* Si-III: HSE06+SOC σ/τ (undoped, 300 K) 1.9 ×10¹⁸ per Ω m s, σ/τ (undoped, 600 K) 4.1 ×10¹⁸ per Ω m s, σ/τ (undoped, 900 K) 6.9 ×10¹⁸ per Ω m s
* Ba3Si4P6 [P21/m]: r²SCAN+SOC (remark: The undoped crystal's own electrons and holes change the coefficient by 10 μV/K or more up to 10¹⁹ per cm³ at 900 K, and the second set's often at heavier doping and lower temperature too. Those values hang on the gap, and on giving electrons and holes the same relaxation time. r2SCAN usually makes a gap too narrow. HSE06 gives these bands a gap of 1.08 eV) largest principal value of the undoped σ/τ tensor at 300 K 3.9e-06 ×10¹⁸ per Ω m s, σ/τ (no doping, second principal direction, T = 300 K) 1.6e-06 ×10¹⁸ per Ω m s, electrical conductivity divided by relaxation time (undoped, third-best conducting axis, 300 K) 1.4e-06 ×10¹⁸ per Ω m s
* HgCd3S4 [Pmn21]: HSE06+SOC intrinsic a-axis conductivity per unit relaxation time (σa/τ) at T = 900 K 0.00011 ×10¹⁸ per Ω m s, undoped electrical conductivity over relaxation time along the b axis at 900 K 0.00011 ×10¹⁸ per Ω m s, intrinsic σ/τ along c at 900 K 0.00012 ×10¹⁸ per Ω m s
* stibnite (Sb2S3): r²SCAN+SOC intrinsic a-axis conductivity per unit relaxation time (σa/τ) at T = 600 K 2e-06 ×10¹⁸ per Ω m s, undoped electrical conductivity over relaxation time along the b axis at 600 K 2e-05 ×10¹⁸ per Ω m s, intrinsic σ/τ along c at 600 K 5e-06 ×10¹⁸ per Ω m s
* Hf2TiS6 [C2/m]: r²SCAN+SOC (remark: The undoped crystal's own electrons and holes change the coefficient by 10 μV/K or more up to 10¹⁸ per cm³ at 600 K and up to 10¹⁹ at 900 K, and the second set's often at heavier doping and lower temperature too. Those values hang on the gap, and on giving electrons and holes the same relaxation time. r2SCAN usually makes a gap too narrow. HSE06 gives these bands a gap of 1.28 eV) largest principal value of the undoped σ/τ tensor at 300 K 1.1e-05 ×10¹⁸ per Ω m s, σ/τ (no doping, second principal direction, T = 300 K) 1.1e-05 ×10¹⁸ per Ω m s, electrical conductivity divided by relaxation time (undoped, third-best conducting axis, 300 K) 2e-06 ×10¹⁸ per Ω m s
* MgZn4Te5 [P3m1]: r²SCAN+SOC intrinsic σ/τ along c at 900 K 5.1e-05 ×10¹⁸ per Ω m s
* hR3-CaSi2: HSE06+SOC σ/τ (undoped, 300 K) 81 ×10¹⁸ per Ω m s, σ/τ (undoped, 600 K) 84 ×10¹⁸ per Ω m s, σ/τ (undoped, 900 K) 88 ×10¹⁸ per Ω m s
* Ge5Te4Se [C2/m]: HSE06+SOC σ/τ (no doping, second principal direction, T = 900 K) 2.8 ×10¹⁸ per Ω m s
* AsTeSe2 [P1]: HSE06+SOC largest principal value of the undoped σ/τ tensor at 600 K 1.9e-05 ×10¹⁸ per Ω m s, σ/τ (no doping, second principal direction, T = 600 K) 1.2e-05 ×10¹⁸ per Ω m s, electrical conductivity divided by relaxation time (undoped, third-best conducting axis, 600 K) 5.3e-06 ×10¹⁸ per Ω m s
* SnI2 [C2/m]: HSE06+SOC σ/τ (undoped, 900 K) 2e-05 ×10¹⁸ per Ω m s
* SrYAgTe2Se [Cmcm]: HSE06+SOC intrinsic a-axis conductivity per unit relaxation time (σa/τ) at T = 600 K 9.1e-06 ×10¹⁸ per Ω m s, undoped electrical conductivity over relaxation time along the b axis at 600 K 5.5e-06 ×10¹⁸ per Ω m s, intrinsic σ/τ along c at 600 K 2.7e-06 ×10¹⁸ per Ω m s
* LuAl3C3 [P63/mmc]: HSE06+SOC intrinsic a-axis conductivity per unit relaxation time (σa/τ) at T = 300 K 2.5e-06 ×10¹⁸ per Ω m s, intrinsic σ/τ along c at 300 K 4.3e-06 ×10¹⁸ per Ω m s
* Ba2YInSe5 [Cmc21]: HSE06+SOC σ/τ (undoped, 900 K) 2.9e-05 ×10¹⁸ per Ω m s
* C14H16N2O8Zn [P-1]: r²SCAN+SOC largest principal value of the undoped σ/τ tensor at 900 K 8.4e-05 ×10¹⁸ per Ω m s, σ/τ (no doping, second principal direction, T = 900 K) 2.3e-05 ×10¹⁸ per Ω m s, electrical conductivity divided by relaxation time (undoped, third-best conducting axis, 900 K) 7.8e-06 ×10¹⁸ per Ω m s
* In2Te2S [C2/m]: r²SCAN+SOC σ/τ (undoped, 600 K) 6.8e-06 ×10¹⁸ per Ω m s
* CuNb3O8 [P21/c]: HSE06+SOC electrical conductivity divided by relaxation time (undoped, third-best conducting axis, 900 K) 9.4e-05 ×10¹⁸ per Ω m s
* C6H4Cu2N4S2 [P21/c]: HSE06+SOC largest principal value of the undoped σ/τ tensor at 900 K 7.9e-05 ×10¹⁸ per Ω m s, σ/τ (no doping, second principal direction, T = 900 K) 2.2e-05 ×10¹⁸ per Ω m s
* BaSr4Te5 [I4/mmm]: HSE06+SOC intrinsic a-axis conductivity per unit relaxation time (σa/τ) at T = 900 K 2.3e-05 ×10¹⁸ per Ω m s, intrinsic σ/τ along c at 900 K 1.4e-05 ×10¹⁸ per Ω m s
* BaYAgS3 [Cmcm]: r²SCAN+SOC intrinsic a-axis conductivity per unit relaxation time (σa/τ) at T = 900 K 3.7e-05 ×10¹⁸ per Ω m s, undoped electrical conductivity over relaxation time along the b axis at 900 K 1.7e-05 ×10¹⁸ per Ω m s, intrinsic σ/τ along c at 900 K 1.8e-05 ×10¹⁸ per Ω m s
* K5AuAs2 [P63/mmc]: r²SCAN+SOC (remark: The undoped crystal's own electrons and holes change the coefficient by 10 μV/K or more up to 10¹⁸ per cm³ at 600 K and up to 10¹⁹ at 900 K, and the second set's often at heavier doping and lower temperature too. Those values, of which some even have their sign reversed, hang on the gap, and on giving electrons and holes the same relaxation time. r2SCAN usually makes a gap too narrow. HSE06 gives these bands a gap of 1.00 eV) intrinsic a-axis conductivity per unit relaxation time (σa/τ) at T = 600 K 0.0077 ×10¹⁸ per Ω m s, intrinsic a-axis conductivity per unit relaxation time (σa/τ) at T = 900 K 0.14 ×10¹⁸ per Ω m s, intrinsic σ/τ along c at 600 K 0.013 ×10¹⁸ per Ω m s, intrinsic σ/τ along c at 900 K 0.23 ×10¹⁸ per Ω m s
* K2CuVS4 [Fddd]: r²SCAN+SOC (remark: The undoped crystal's own electrons and holes change the coefficient by 10 μV/K or more up to 10¹⁸ per cm³ at 900 K, and the second set's often at heavier doping and lower temperature too. Those values hang on the gap, and on giving electrons and holes the same relaxation time. r2SCAN usually makes a gap too narrow. HSE06 gives these bands a gap of 2.29 eV) intrinsic a-axis conductivity per unit relaxation time (σa/τ) at T = 600 K 2.7e-05 ×10¹⁸ per Ω m s, undoped electrical conductivity over relaxation time along the b axis at 600 K 9.8e-06 ×10¹⁸ per Ω m s, intrinsic σ/τ along c at 600 K 1.5e-06 ×10¹⁸ per Ω m s
* Ba2Mg2Sb3 [C2/m]: HSE06+SOC largest principal value of the undoped σ/τ tensor at 300 K 1.3e-05 ×10¹⁸ per Ω m s, σ/τ (no doping, second principal direction, T = 300 K) 6.7e-06 ×10¹⁸ per Ω m s, electrical conductivity divided by relaxation time (undoped, third-best conducting axis, 300 K) 1.2e-06 ×10¹⁸ per Ω m s
* CaIn2P2 [P63/mmc]: HSE06+SOC σ/τ (undoped, 600 K) 0.00010 ×10¹⁸ per Ω m s, σ/τ (undoped, 900 K) 0.0073 ×10¹⁸ per Ω m s
* La3CuSiS7 [P63]: r²SCAN+SOC intrinsic a-axis conductivity per unit relaxation time (σa/τ) at T = 900 K 2.4e-05 ×10¹⁸ per Ω m s, intrinsic σ/τ along c at 900 K 5.9e-05 ×10¹⁸ per Ω m s